Simulation summary

According to DFT (PBEsol), NaLiAl2O4 (R-3m) (1 + 1 superlattice) has a single-crystal elastic constant C33 of 263.8 GPa, a single-crystal elastic constant C44 of 69.24 GPa, a νH of 0.212, a vL (polycrystal) of 8.986 km/s, a polycrystalline transverse sound velocity of 5.431 km/s and a Debye temperature ΘD from the average sound velocity of 867.1 K.
At the DFT (PBEsol) level, Ta2NbWC2 (P3m1) shows a single-crystal elastic constant C33 of 509.6 GPa, a single-crystal elastic constant C44 of 131.8 GPa, an intraband plasma frequency ωp (isotropic average) of 4.612 eV, an intraband plasma energy for polarisation parallel to the basal plane of 4.484 eV, a free-carrier plasma energy in the c direction of 4.858 eV and a ⟨ρλ⟩ (orientational average) of 13.94 10⁻¹⁶ Ω m².
At the DFT (PBEsol) level, NbCoGe (P4/nmm) shows a single-crystal elastic constant C33 of 392.1 GPa, a single-crystal elastic constant C44 of 79.27 GPa, a νH of 0.298, a vL (polycrystal) of 6.203 km/s, a polycrystalline transverse sound velocity of 3.327 km/s and a Debye temperature ΘD from the average sound velocity of 460.0 K.
At the DFT (PBEsol) level, ZrOsSn (P6̄2m, No. 189) shows a single-crystal elastic constant C33 of 170.9 GPa, a single-crystal elastic constant C44 of 70.99 GPa, a νH of 0.325, a vL (polycrystal) of 4.644 km/s, a polycrystalline transverse sound velocity of 2.364 km/s and a Debye temperature ΘD from the average sound velocity of 295.9 K.
According to DFT (PBEsol), MgLaZn₂Ga (I4̄m2, No. 119) has a single-crystal elastic constant C33 of 100.7 GPa, a single-crystal elastic constant C44 of 49.31 GPa, an intraband plasma frequency ωp (isotropic average) of 4.345 eV, an intraband plasma energy for polarisation parallel to the basal plane of 4.297 eV, a free-carrier plasma energy in the c direction of 4.439 eV and a ⟨ρλ⟩ (orientational average) of 14.72 10⁻¹⁶ Ω m².
According to DFT (r2SCAN), Rb₃NbO₄ (I4/mmm, No. 139) has a single-crystal elastic constant C33 of 82.97 GPa, a single-crystal elastic constant C44 of 24.25 GPa, a νH of 0.288, a vL (polycrystal) of 4.725 km/s, a polycrystalline transverse sound velocity of 2.579 km/s and a Debye temperature ΘD from the average sound velocity of 324.3 K.
According to DFT (PBEsol), TaNi₂B₂ (I4/mmm, No. 139) has a single-crystal elastic constant C33 of 540.0 GPa, a single-crystal elastic constant C44 of 192.9 GPa, an intraband plasma frequency ωp (isotropic average) of 5.405 eV, an intraband plasma energy for polarisation parallel to the basal plane of 4.381 eV, a free-carrier plasma energy in the c direction of 7.018 eV and a ⟨ρλ⟩ (orientational average) of 8.961 10⁻¹⁶ Ω m².
At the DFT (PBEsol) level, V3ZnCu (I4mm) shows a single-crystal elastic constant C33 of 238.0 GPa, a single-crystal elastic constant C44 of 50.95 GPa, an intraband plasma frequency ωp (isotropic average) of 3.639 eV, an intraband plasma energy for polarisation parallel to the basal plane of 3.645 eV, a free-carrier plasma energy in the c direction of 3.628 eV and a ⟨ρλ⟩ (orientational average) of 11.38 10⁻¹⁶ Ω m².
At the DFT (PBEsol) level, SrAu3Ga2 (P6/mmm) shows a single-crystal elastic constant C33 of 165.2 GPa, a single-crystal elastic constant C44 of 33.91 GPa, an intraband plasma frequency ωp (isotropic average) of 5.563 eV, an intraband plasma energy for polarisation parallel to the basal plane of 4.410 eV, a free-carrier plasma energy in the c direction of 7.344 eV and a ⟨ρλ⟩ (orientational average) of 13.60 10⁻¹⁶ Ω m².
According to PBE0, Ag₂ScGaSe₄ (I4̄, No. 82) has a single-crystal elastic constant C33 of 65.66 GPa, a single-crystal elastic constant C44 of 16.26 GPa, a νH of 0.385, a vL (polycrystal) of 3.696 km/s, a polycrystalline transverse sound velocity of 1.598 km/s and a Debye temperature ΘD from the average sound velocity of 180.2 K.
According to DFT (PBEsol), CaZr₂Ru₂ (I4/mmm, No. 139) has a single-crystal elastic constant C33 of 166.3 GPa, a single-crystal elastic constant C44 of 8.94 GPa, a νH of 0.412, a vL (polycrystal) of 4.580 km/s, a polycrystalline transverse sound velocity of 1.773 km/s and a Debye temperature ΘD from the average sound velocity of 215.5 K.
According to DFT (PBEsol), SrMg₂TeO₆ (R3̄, No. 148) has a single-crystal elastic constant C33 of 251.6 GPa, a single-crystal elastic constant C44 of 63.50 GPa, a νH of 0.263, a vL (polycrystal) of 6.853 km/s, a polycrystalline transverse sound velocity of 3.887 km/s and a Debye temperature ΘD from the average sound velocity of 551.3 K.
At the hybrid DFT (HSE06) level, HfTi₂InC (P4/mmm, No. 123) shows a single-crystal elastic constant C33 of 343.0 GPa, a single-crystal elastic constant C44 of 81.34 GPa, a νH of 0.242, a vL (polycrystal) of 5.950 km/s, a polycrystalline transverse sound velocity of 3.473 km/s and a Debye temperature ΘD from the average sound velocity of 454.3 K.
According to DFT (PBEsol), InAl₄N₃As₂ (I4̄m2, No. 119) has a single-crystal elastic constant C33 of 137.8 GPa, a single-crystal elastic constant C44 of 40.64 GPa, a νH of 0.340, a calculated Vickers hardness (empirical relation) of 6.537 GPa, a vL (polycrystal) of 6.266 km/s and a polycrystalline transverse sound velocity of 3.082 km/s.
At the DFT (PBEsol) level, BaCa₂MgO (P4/mmm, No. 123) shows a single-crystal elastic constant C33 of 64.87 GPa, a single-crystal elastic constant C44 of 26.65 GPa, a νH of 0.245, a vL (polycrystal) of 4.552 km/s, a polycrystalline transverse sound velocity of 2.644 km/s and a Debye temperature ΘD from the average sound velocity of 292.1 K.
According to DFT (PBEsol), W2Mo4C5Si (P3m1) has a single-crystal elastic constant C33 of 712.7 GPa, a single-crystal elastic constant C44 of 256.9 GPa, a νH of 0.242, a vL (polycrystal) of 7.672 km/s, a polycrystalline transverse sound velocity of 4.473 km/s and a Debye temperature ΘD from the average sound velocity of 666.3 K.
At the DFT (PBEsol) level, NaAgPbSnCl₆ (R3, No. 146) shows a single-crystal elastic constant C33 of 26.72 GPa, a single-crystal elastic constant C44 of 6.87 GPa, a highest Γ-point phonon frequency of the simulation cell of 224.1 1/cm, a Na₂PbSnCl₆–Ag₂PbSnCl₆ mixing energy (R3 endmembers as reference) of 4.398 meV atom⁻¹, a νH of 0.410 and a vL (polycrystal) of 2.810 km/s.
According to DFT (PBEsol), Na₄ZnP₂ (R3̄m, No. 166) has a single-crystal elastic constant C33 of 65.94 GPa, a single-crystal elastic constant C44 of 6.60 GPa, a highest Γ-point phonon frequency of the simulation cell of 422.6 1/cm, a νH of 0.284, a vL (polycrystal) of 4.508 km/s and a polycrystalline transverse sound velocity of 2.478 km/s.
According to hybrid DFT (HSE06), W₃Rh₂Pt (P4/mmm, No. 123) has a single-crystal elastic constant C33 of 566.8 GPa, a single-crystal elastic constant C44 of 213.1 GPa, a νH of 0.265, a vL (polycrystal) of 5.664 km/s, a polycrystalline transverse sound velocity of 3.202 km/s and a Debye temperature ΘD from the average sound velocity of 433.0 K.
According to DFT (PBEsol), TaNb₂Ti₂N₅ (P3m1, No. 156) has a single-crystal elastic constant C33 of 800.9 GPa, a single-crystal elastic constant C44 of 162.7 GPa, a νH of 0.236, a vL (polycrystal) of 8.199 km/s, a polycrystalline transverse sound velocity of 4.819 km/s and a Debye temperature ΘD from the average sound velocity of 733.1 K.
At the DFT (PBEsol) level, Cs2AuCl (R-3m) shows a single-crystal elastic constant C33 of 17.27 GPa, a single-crystal elastic constant C44 of 9.66 GPa, a νH of 0.303, a vL (polycrystal) of 2.025 km/s, a polycrystalline transverse sound velocity of 1.076 km/s and a Debye temperature ΘD from the average sound velocity of 102.1 K.
At the hybrid DFT (HSE06) level, WPtAu (P4/nmm, No. 129) shows a single-crystal elastic constant C33 of 291.2 GPa, a single-crystal elastic constant C44 of 47.68 GPa, a νH of 0.378, a vL (polycrystal) of 3.932 km/s, a polycrystalline transverse sound velocity of 1.740 km/s and a Debye temperature ΘD from the average sound velocity of 231.5 K.
According to DFT (PBEsol), Ca₂AuO₂Br (R3̄m, No. 166) has a single-crystal elastic constant C33 of 112.2 GPa, a single-crystal elastic constant C44 of 16.87 GPa, a νH of 0.338, a vL (polycrystal) of 4.094 km/s, a polycrystalline transverse sound velocity of 2.024 km/s and a Debye temperature ΘD from the average sound velocity of 251.5 K.
At the DFT (PBEsol) level, CsKAsF6 (P3m1) shows a single-crystal elastic constant C33 of 8.95 GPa, a single-crystal elastic constant C44 of 7.02 GPa, a νH of 0.253, a vL (polycrystal) of 2.429 km/s, a polycrystalline transverse sound velocity of 1.396 km/s and a Debye temperature ΘD from the average sound velocity of 175.4 K.
According to DFT (PBEsol), Ba₂PbS₃ (P3̄m1, No. 164) has a single-crystal elastic constant C33 of 73.39 GPa, a single-crystal elastic constant C44 of 39.05 GPa, a νH of 0.275, a vL (polycrystal) of 4.001 km/s, a polycrystalline transverse sound velocity of 2.229 km/s and a Debye temperature ΘD from the average sound velocity of 238.3 K.
At the DFT-LDA level, SrCaNCl (R3̄m, No. 166) shows a single-crystal elastic constant C33 of 115.7 GPa, a single-crystal elastic constant C44 of 39.77 GPa, a νH of 0.245, a vL (polycrystal) of 5.698 km/s, a polycrystalline transverse sound velocity of 3.310 km/s and a Debye temperature ΘD from the average sound velocity of 405.4 K.
According to DFT (PBEsol), Ta₂Si₃C₅ (P3m1, No. 156) has a single-crystal elastic constant C33 of 400.6 GPa, a single-crystal elastic constant C44 of 69.43 GPa, a νH of 0.282, a vL (polycrystal) of 7.056 km/s, a polycrystalline transverse sound velocity of 3.889 km/s and a Debye temperature ΘD from the average sound velocity of 566.8 K.
At the DFT (PBEsol) level, MgScZr (P3m1, No. 156) shows a single-crystal elastic constant C33 of 136.6 GPa, a single-crystal elastic constant C44 of 25.77 GPa, an intraband plasma frequency ωp (isotropic average) of 3.091 eV, an intraband plasma energy for polarisation parallel to the basal plane of 3.313 eV, a free-carrier plasma energy in the c direction of 2.592 eV and a ⟨ρλ⟩ (orientational average) of 14.81 10⁻¹⁶ Ω m².
According to DFT (PBEsol), MoPt4 (I4/m) has a single-crystal elastic constant C33 of 433.3 GPa, a single-crystal elastic constant C44 of 162.3 GPa, a νH of 0.313, a vL (polycrystal) of 4.905 km/s, a polycrystalline transverse sound velocity of 2.561 km/s and a Debye temperature ΘD from the average sound velocity of 346.3 K.
At the DFT (PBEsol) level, CaIrAl4Si2 (P4/mmm) shows a single-crystal elastic constant C33 of 175.8 GPa, a single-crystal elastic constant C44 of 58.16 GPa, a νH of 0.275, a vL (polycrystal) of 6.061 km/s, a polycrystalline transverse sound velocity of 3.375 km/s and a Debye temperature ΘD from the average sound velocity of 428.6 K.
At the vdW-DF-cx level, HfPdCuSi2 (I-4m2) shows a single-crystal elastic constant C33 of 269.7 GPa, a single-crystal elastic constant C44 of 80.04 GPa, a νH of 0.324, a vL (polycrystal) of 5.359 km/s, a polycrystalline transverse sound velocity of 2.736 km/s and a Debye temperature ΘD from the average sound velocity of 371.3 K.
At the DFT (PBEsol) level, HfTiPd₄Al₂ (P6̄m2, No. 187) shows a single-crystal elastic constant C33 of 276.1 GPa, a single-crystal elastic constant C44 of 31.71 GPa, a νH of 0.364, a vL (polycrystal) of 5.047 km/s, a polycrystalline transverse sound velocity of 2.331 km/s and a Debye temperature ΘD from the average sound velocity of 310.0 K.